First-principles data

## the gas-phase ion-pair formation e⁻ + CHF2O → CHF2⁺ + O⁻ + e⁻, parent molecule: difluoromethoxy radical
CCSD(T)//ωB97X-D3(BJ) results
remark: not checked against measurements
thermochemical threshold Eth(0 K): 11.47 eV

## gaseous MoO2Cl2(AsH3), name: (arsine)dichlorodioxomolybdenum
binary-encounter-Bethe (BEB) theory on Hartree-Fock orbitals with an ωB97M-V threshold results
remark: not checked against measurements; Hartree-Fock's electronic state may differ from DFT's
Maxwell-averaged electron ionisation rate coefficient ⟨σv⟩ at Te = 2 eV: 2.1e-16 m³/s
Maxwell-averaged electron ionisation rate coefficient ⟨σv⟩ at Te = 3 eV: 2.2e-15 m³/s
Maxwell-averaged electron ionisation rate coefficient ⟨σv⟩ at Te = 5 eV: 1.7e-14 m³/s
Maxwell-averaged electron ionisation rate coefficient ⟨σv⟩ at Te = 10 eV: 1e-13 m³/s

## water attack on the SiN_x model cluster Si(NHSiH3)2(NH2)-NH2 in the aqueous phase with rupture of the Si–N bond, microsolvated by 3 additional waters, in pure water, associative channel
LC-ωPBE-D3(BJ)/SMD//B3LYP-D4 results
remark: this method missed its lab check
Gibbs free energy of the reactant complex relative to the separated reactants at 25 °C: 14.3 kJ mol⁻¹
G(TS1) − G(separated reactants) for Si–O formation at 25 °C: 76.8 kJ mol⁻¹
G(adduct intermediate) − G(separated reactants) at 25 °C: -7.7 kJ mol⁻¹
ΔG(isolated reactants → transition state 2) for cleavage of the Si–N bond at 25 °C: -1.4 kJ mol⁻¹
product-complex free energy at 25 °C, referenced to the free reactants: -37.9 kJ mol⁻¹

## bare Ru(0001), (2,4-dimethylpentadienyl)(ethylcyclopentadienyl)ruthenium adsorbed on a full inhibitor layer of butanal (bound by butanal → C4H7O* + ½ H2; 3.8 per nm²), 1.57 nm² cell
rev-vdW-DF2//r2SCAN+rVV10 results
remark: not checked against measurements
energy of molecular adsorption, with negative values meaning bound: -0.60 eV

## α-cristobalite SiO2(101) with 4.9 Q³ silanols/nm², C atom (in a molecule with no bond to the surface; bonded to 3 H and Si; one of 3 alike) of intact adsorbed SiMe3(NMe2), adsorbate coverage of 0.61 per nm²
r2SCAN ΔSCF on r2SCAN+rVV10 geometries results
remark: not checked against measurements
EB(C 1s) − EB(C 1s of C bonded to 3 H and one Si in SiMe3(NMe2) gas): 0.06 eV
initial-state C 1s binding-energy shift vs. C bound to 3 H and Si in gas-phase (dimethylamino)trimethylsilane (DMATMS): 0.71 eV
C 1s final-state shift relative to C bonded to 3 H and Si in gas-phase DMATMS: -0.65 eV

## single Ta atom adsorbed on the H-passivated Si(100)-2×1 surface with one H per dimer atom, incl. any reaction with the surface
DFT-PBEsol results
remark: the same calculation in r2SCAN+rVV10 missed its lab check; it reacts with the surface, and a lower structure may well be missing
−E_ads, relative to the free atom (positive for stable adsorption): 5.91 eV

## Ru2LuSi2 (I4/mmm), r²SCAN geometry
LAK + Boltzmann transport with a constant relaxation time results
remark: the same calculation in r2SCAN missed its lab check on Hall coefficients for a constant mean free path
low-field ordinary Hall constant at 295 K for a field applied along the a direction (positive if hole-like): 1.95 ×10⁻¹⁰ m³/C
initial slope dρ_H/dB of the ordinary Hall resistivity at 295 K for B ∥ c (negative if electron-like): 1.14 ×10⁻¹⁰ m³/C
ordinary ⟨RH⟩ (295 K, B → 0, orientation average): 1.68 ×10⁻¹⁰ m³/C

## MoBr4 adsorbed on Mo(110) precovered with 5.3 Br per nm², 1.12 nm² cell
rev-vdW-DF2 results
remark: it may split as it lands
shortest adsorbate-surface Mo-Mo bond length: 2.32 angstrom
nearest surface Mo distance from adsorbate Br: 2.68 angstrom
intra-adsorbate Mo–Br bond length: 2.56 angstrom

## single O atom on freestanding 1L h-BN with one V_B defect
transition-state theory on HSE06-D3(BJ) on r2SCAN+rVV10 geometries results
remark: not checked against measurements; a lower path may be missing; only between two bound sites, not for getting free; leaving the opening costs more; rough, by a factor of ten or more; no tunnelling
log10 k (k in s⁻¹) for crossing the sheet's penetration barrier at 25 °C, starting from the landing site: 5.4
log10 k (k in s⁻¹) for crossing the sheet's penetration barrier at 400 °C, starting from the landing site: 9.6

## HBr/TiO2(110) (rutile, 1.7 molecules nm⁻² adsorbed on the clean surface), in-plane supercell area: 1.15 nm2
r2SCAN+rVV10 results
remark: sensitive to the slab's thickness
Q_Bader (mean, before modification) of surface O that ends up bonded to 1 added H: -1.04 e
mean atoms-in-molecules (AIM) Bader charge after the modification for surface O having 1 added H in its coordination shell: -1.23 e
dbb(O–Ti), mean over intact back bonds, before modification, surface O bonded to 1 added H: 1.817 angstrom
average backbond length to Ti after the modification for surface O bound to 1 of the added H (intact backbonds only): 1.994 angstrom

## InGaZnO4 quenched into the amorphous state at 270 K ps⁻¹, O atom (bonded to 1 In and 2 Ga; 3.56 Å from the defect) at interstitial H (charge +1; as a hydroxyl; nearest metals Zn at 2.6 Å, Zn at 2.6 Å, Zn at 2.7 Å, In at 2.9 Å and Ga at 3.1 Å)
HSE06 on r2SCAN geometries results
remark: such values missed their lab check; a learned potential made the glass
electric quadrupole coupling constant C_Q of the O-17 nucleus: 5.63 MHz

## the reaction SiHOH* → OH* + SiH* on Si-terminated tetragonal WSi2(112)
harmonic transition-state theory on optB88-vdW//rev-vdW-DF2 results
remark: the same calculation in rev-vdW-DF2 missed its lab check on barriers
log10 k_fwd (s⁻¹) at 200 °C: 8.2
log10 k_fwd (s⁻¹) at 300 °C: 8.9
log10 k_fwd (s⁻¹) at 400 °C: 9.5

## the reaction CH2CH* → C2H2* + H* on Ni(111)
harmonic transition-state theory on RPBE//rev-vdW-DF2 results
log10 k_fwd (s⁻¹) at 200 °C: 9.9
log10 k_fwd (s⁻¹) at 300 °C: 10.4
log10 k_fwd (s⁻¹) at 400 °C: 10.7
common logarithm of the rate constant of the back reaction in s⁻¹ per site, at 300 °C and unit coverages: 5.1

## aminated monoclinic HfO2(001), with 3.8 bridging NH2 and 3.8 bridging OH per nm², reaction N-H* + HfCl4 → N-HfCl3* + HCl (first ligand exchange), 1.06 nm² cell
ωB97M-V//r2SCAN+rVV10 results
remark: not checked against measurements
pre-reaction adsorption energy, negative when bound: -2.60 eV
E_rxn at the most stable site found (separated products vs. separated reactants): -1.18 eV

## dissociation step SiBr3CH3(a) → SiBr3(a) + CH3(a) on the Si-terminated (10-11) slab of hexagonal MoSi2
optB88-vdW//rev-vdW-DF2 results
remark: the same calculation in rev-vdW-DF2 missed its lab check
Ea from the adsorbed reactant: 1.82 eV
apparent activation energy relative to the gas-phase reactant: 1.15 eV

## the reaction CH3CCH2* → CH2CCH2* + H* on Al-terminated RuAl(100)
r2SCAN+rVV10//rev-vdW-DF2 results
remark: not checked against measurements
ΔE of reaction with adsorbates at infinite separation: 0.31 eV

## amorphous HfO2 sandwiched between TiN(001) electrodes, Hf atom (bonded to 7 O at 2.07 to 2.38 Å and 1 N at 2.61 Å; 2.7 Å into the amorphous HfO2 from the electrode's outer plane) in a stack
LAK ΔSCF on r2SCAN geometries results
remark: atoms' shifts narrowly missed their lab check; one small model of the interface; the stack has a lower, rebuilt form; a final state screened by an electron from the metal, up to 1 eV under the poorly screened one; the oxide's binding energies are probably too high
Fermi-referenced Hf 4f binding energy of the solid minus the vacuum-referenced value for HfF4 gas: -7.81 eV

## amorphous ternary oxide containing gallium and zinc in a mole ratio of 5 to 1, Zn atom (bonded to 4 O; 3.85 Å from the defect) at interstitial H (charge -1; as a hydroxyl; nearest metals Zn at 2.4 Å, Ga at 2.4 Å, Ga at 2.9 Å, Ga at 3.1 Å and Ga at 3.6 Å)
DFT-r2SCAN results
remark: not checked against measurements; a learned potential made the glass; metals trap two of the electrons, and in HSE06 such forms are almost never as stable as charge +1; includes a lasting rearrangement of the glass; without the cell's charged background, about 0.2 eV higher per unit of positive charge; with the core hole its sign may differ
Zn 1s binding energy shift without final-state effects, relative to the Zn average in the defect-free film: 0.28 eV
initial-state Zn 1s core-level shift (CLS) from the same atom's binding energy in the pristine structure: 0.30 eV

## monoclinic gallium oxide, O self-interstitial paired with an O self-interstitial, charge -1, spin 1/2, about Ci symmetry, nucleus: Ga with 4 O at 1.84 to 1.88 Å, 2.48 Å from the atom with the most spin, mean of 2 alike
PBEsol on HSE06 geometries results
remark: this charge is never the stable one
nuclear quadrupole coupling constant (NQCC) of gallium-69: -14.0 MHz
spin density integrated over the atom's Voronoi cell: 0.001 electrons

## isolated neutral S–Kr atom pair, spin-polarized (unrestricted), lowest state found
scalar-relativistic ωB97M-V results
remark: unlike r2SCAN's
number of excess majority-spin electrons at a distance of 2.4 Å: 0.00

## Cu (Fm-3m), I migration by the interstitial mechanism, at rest I takes a site of Cu and pushes that atom out, at the highest saddle for diffusion in three dimensions, I next to 8 Cu, host Cu displaced off the lattice sites
DFT-r2SCAN results
remark: rough, from a coarse k-mesh
Ω_rel: 42.1 Å3

## ZnO (P63mc) with Mo on 2.78% of the Zn sites (1.2×10²¹ cm⁻³), periodic array of neutral dopants, at the undoped r2SCAN lattice, site symmetry 3m, no spin-orbit coupling
TASK on r2SCAN geometries results
remark: not checked against measurements; dopant states pin the Fermi level, so the carrier count is an estimate
mean energy of the second-lowest minority-spin Mo d level in the conduction band (above the valence band edge): 5.08 eV
bottom of the second-lowest minority-spin Mo d level in the conduction band (above the valence band edge): 4.69 eV
top of the second-lowest minority-spin Mo d level in the conduction band (above the valence band edge): 5.25 eV
filling of the second-lowest minority-spin Mo d level in the conduction band: 0.0 %
share on Mo of the second-lowest minority-spin Mo d level in the conduction band: 57 %

## a-Al2O3 between two TiN(001) contacts (5.2 extra O/nm²), O atom (bonded to 3 Al at 1.75 to 1.88 Å; 3.6 Å into the amorphous Al2O3 from the electrode's outer plane) in a stack
PBEsol ΔSCF on r2SCAN geometries results
remark: atoms' shifts narrowly missed their lab check; one small model of the interface; the stack has a lower, rebuilt form; the shift's zero is unsure by a few tenths of an eV
O 1s BE shift (reference: mean peak position in amorphous Al2O3, 3–5.5 Å from the metal): -0.70 eV
initial-state shift of the oxygen 1s binding energy from its average in the amorphous Al2O3 at distances of 3 to 5.5 Å from the metal: -0.73 eV
core-hole screening contribution to the O 1s shift with respect to the average line in the amorphous Al2O3 between 3 and 5.5 Å from the metal: 0.03 eV

## polar orthorhombic (Pca21) ZrO2 with Sc on 6.25% of the cation sites and compensating vacancies on 1.56% of the O sites, (001) film at -2% biaxial strain, one quasi-random Zr30Sc2O63 cell, lowest unconstrained path found for polarization reversal in 32 formula units
DFT-PBEsol results
remark: not checked against measurements; the path passes a structure below both polar states
barrier height for polarization switching: 24.5 meV per formula unit

## thermal ALD of PtSi on Si-terminated PtSi(011) (b < a < c setting) using sequential Pt(CH3)2(CO)2, SiHCl3 and H2 pulses, doses: 10 Pa for 2 s then 100 Pa for 10 s then 100 Pa for 10 s, with 5 s purges
a mean-field microkinetic model on rev-vdW-DF2 (worse than guessing on published processes) results
remark: this model missed its lab check; growth from the precursor alone may be false; the model has no sink for the precursor's carbon, so any that stays limits growth; saturation is unsure, as dense layers rebuild the surface; no growth of PtSi, with solid C favoured; that may be false, as this functional puts deposition too far uphill
net Pt loading per cycle at T = 100 °C: 0.00 atoms/nm²
net Si loading per cycle at T = 100 °C: 0.00 atoms/nm²

## interstitial O in amorphous In-Ga-Zn oxide (In:Ga:Zn = 3:1:1), at a site where it rests at charge 0 as a peroxide ion, with O bonded to In at 2.16 Å, In at 2.26 Å, In at 2.42 Å, and O bonded to In at 2.23 Å, In at 2.30 Å, In at 2.35 Å
DD-PBE0 results
remark: a learned potential made the glass; not checked against measurements, and a related check on crystals missed; a single hole may be bound too weakly; one site in one model
(0/-1) level's depth below the conduction band minimum: 0.36 eV
(-1/-2) level's depth below the conduction band minimum: 1.15 eV
(0/-1) level relative to the valence band maximum: 2.72 eV
(-1/-2) level relative to the valence band maximum: 1.92 eV

## Al self-diffusion along the Σ9 (221)[1-10] symmetric tilt grain boundary in fcc Al
RPBE results
remark: the same calculation in r2SCAN missed its lab check
Al vacancy formation energy: 0.45 eV
energy required to form an Al self-interstitial: 0.63 eV

## bare W(110), WCl5 adsorbed, 1.13 nm² cell
r2SCAN+rVV10 results
remark: a lower, reacted state exists
interatomic distance of the closest molecule–surface tungsten–tungsten pair: 2.71 angstrom
closest Cl···W contact, Cl of the molecule to W of the surface: 2.43 angstrom
maximum relative elongation of the molecule's W–Cl bonds on adsorption: 15 %
net Bader charge on the adsorbed molecule: -1.65 e

## SiH2N(CH3)2* → SiHN(CH3)2* + H* on Ru/Si-terminated RuSi(110) with the CsCl structure
optB88-vdW//rev-vdW-DF2 results
remark: the same calculation in rev-vdW-DF2 missed its lab check
Ea from the adsorbed reactant: 0.49 eV

## wurtzite AlN (P63mc), Na on Al's site
r2SCAN with HSE06 band edges results
remark: a further charge may be stable
highest stable charge state: 0.00 e
lowest stable defect charge state: -2 e

## BaAuSn3 (I4mm), r2SCAN structure
DFT-HSE06 results
(ρ₀λ)_a, constant mean free path: 19.2 ×10⁻¹⁶ Ω m²
ρλ along the c axis at constant λ: 87.1 ×10⁻¹⁶ Ω m²
ρλ (constant λ, from direction-averaged σ): 26.0 ×10⁻¹⁶ Ω m²

## V_O in a-In-Ga-Zn-O (In:Ga:Zn = 3:2:1), 174-atom model no. 8
HISS results
remark: a learned potential made the glass; not checked against measurements
long-range Em from the lowest-energy site in the +2 charge state: 1.56 eV